r2SCAN meta-GGA gives monoclinic scandium pyrogermanate (space group P2₁/c, No. 14) a calculated energy gap of 4.86 eV.